According to LDA (VWN), monoclinic ZrO2 in P21/c (remark: doubtful: it includes the strain energy of another functional's geometry) has a total-energy difference E − E_P42/nmc of -18.89 meV atom⁻¹.